Calculated properties

crystal; space group; case; functional; remark; result
CHCHCO adsorbed on Rh(211); -; -; r2SCAN+rVV10//rev-vdW-DF2; "the same calculation in rev-vdW-DF2 missed its lab check; the slab's lower magnetic state isn't used"; formation energy referenced to gas-phase CH4, H2O and H2 3.19 eV
amorphous InGaZnO4 (cooled at 3 K/ps); -; "Zn atom (neighbours O at 1.88, 1.91, 1.92 and 2.07 Å; nearest metal Zn at 2.89 Å; 2.64 Å from the defect) at an O vacancy (charge +1; the missing O was bonded to 1 In, 1 Ga and 2 Zn; nearest metals In at 1.7 Å, Ga at 2.0 Å, Zn at 2.3 Å, Zn at 2.6 Å and Ga at 3.5 Å)"; r²SCAN; "a learned potential made the glass; this form is never the stable one in HSE06"; "s-orbital spin population in the atom's PAW sphere -0.002 electrons; p spin population ρp inside the atom's PAW sphere -0.001 electrons; local d spin magnetization in the PAW sphere 0.006 electrons"
diamond cubic Si; Fd-3m; B on Si's site next to interstitial Ni, net spin 1 μB at charge 0 and 0 μB at charge -1; r²SCAN; such values missed their lab check; E_rel (q = -1, from the q = 0 geometry) 0.12 eV
dissociation of adsorbed Al(CH3CH(CH2)CH3)3 into adsorbed Al(CH3CH(CH2)CH3)2 and CH3CH(CH2)CH3 on Al/Ir-terminated IrAl(110); -; -; RPBE//rev-vdW-DF2; "no saddle, as the path falls straight to the products; the top lies below the separated reactants or products"; top of the proposed energy profile, with the gas-phase reactant as the zero of energy 0.19 eV
a-InGaO (In:Ga = 2:1); -; O atom (bonded to 3 In and 1 Ga at 1.95 to 2.30 Å), pristine, quenched model 1; r²SCAN; "such values missed their lab check; a learned potential made the glass"; "C_Q(¹⁷O) -1.36 MHz; asymmetry parameter η of the electric field gradient tensor 0.55"
O absorbed interstitially just under the Si-terminated IrSi(011) surface; -; axes b < a < c, 1.3 O atoms/nm², most stable site 2.15 to 4.3 Å deep; BEEF-vdW on rescaled rev-vdW-DF2 geometries; "the same calculation in rev-vdW-DF2 missed its lab check on pure metals; a whole plane shifted sideways, so it may depend on the slab's size"; "O incorporation energy referenced to gaseous H2O minus H2 (negative means exothermic) 2.45 eV; energy relative to the O adatom 2.35 eV"
bixbyite indium(III) oxide; -; Li on the In site, -2 charge state, on the C2 indium site; r²SCAN; -; "shortest Li–O distance around Li (×2) 2.06 Å; lithium–oxygen separation for the 3rd to 4th closest neighbouring oxygen atoms 2.35 Å; lithium–oxygen separation for the 5th to 6th closest neighbouring oxygen atoms 2.44 Å"
Mo(110), with half a layer of O in threefold hollows (2×1); -; -; r2SCAN+rVV10; -; d-band center of surface-layer Mo relative to the Fermi level -0.33 eV